Computed values

ordered W₀.₅Mo₀.₅Si₂ (Cmme) (biaxially strained by +2% in the (010) plane) was studied in DFT-PBEsol, where its density of states within about 0.4 eV of the Fermi energy equals 0.120 states/eV per atom, its total energy per atom referenced to zero strain equals 16.13 meV atom⁻¹ and its half-trace of the in-plane stress tensor (compression negative) equals 9.445 GPa.
Sn₅CdO₆ (P4mm) (with the lattice vectors of Sn₅ZnO₆) was studied in r2SCAN+D3(BJ), where its density of states within about 0.4 eV of the Fermi energy equals 0.144 states/eV per atom.
NbWMo2S8 (Imm2) (+3% biaxial strain in the (010) plane) was studied in DFT (r2SCAN) (remark: doubtful), where its density of states within about 0.4 eV of the Fermi energy equals 0.212 states/eV per atom.
TaZrN2 (P-6) was studied in DFT-PBE, where its density of states within about 0.4 eV of the Fermi energy equals 0.406 states/eV per atom.
Within DFT-PBE, Nb₃Mo₃Co₇ (R3m) (uniaxial strain ε = -1% along [0001]) is found to have a density of states within about 0.4 eV of the Fermi energy of 1.259 states/eV per atom, a total energy per atom referenced to zero strain of 1.622 meV atom⁻¹ and a longitudinal stress in uniaxial tension (+) or compression (−) of -3.995 GPa.
Within DFT-PBE, VSnS4 (P2/m) (remark: not the ground state) is found to have a density of states within about 0.4 eV of the Fermi energy of 0.508 states/eV per atom and a highest spin moment of any atom of 1.175 μ_B.
Within DFT-PBE, Hf3Ni2Si3 (Cmcm) (+1% biaxial strain in the (001) plane) is found to have a density of states within about 0.4 eV of the Fermi energy of 0.484 states/eV per atom, a total energy per atom referenced to zero strain of 2.903 meV atom⁻¹ and a half-trace of the in-plane stress tensor (compression negative) of 3.197 GPa.
Cu2As2O7 (C2/m) was studied in DFT-PBEsol, where its density of states within about 0.4 eV of the Fermi energy equals 0.211 states/eV per atom, its spin polarization P close to the Fermi level equals -9.34 % and its highest spin moment of any atom equals 0.552 μ_B.
Within DFT (r2SCAN), WMoAl10 (P312) (at 16 GPa) is found to have a density of states within about 0.4 eV of the Fermi energy of 0.159 states/eV per atom.
Within DFT-PBE, FeZnSSe (Cm) (biaxially strained by +1.6% in the (001) plane) (remark: doubtful) is found to have a density of states within about 0.4 eV of the Fermi energy of 0.689 states/eV per atom.
Within AM05, B₂NAs (Pm) (applied [001]–[010] shear of +3%) is found to have a density of states within about 0.4 eV of the Fermi energy of 0.122 states/eV per atom.
Within DFT-PBE, Ta₃VO₈ (P2/m) is found to have a density of states within about 0.4 eV of the Fermi energy of 0.432 states/eV per atom, a spin polarization P close to the Fermi level of 34.31 % and a highest spin moment of any atom of 2.022 μ_B.